Simulation summary

TlSrPS4 (space group Pnma, orthorhombic) by r2SCAN+rVV10 -> distance to the next valence band 0.00 eV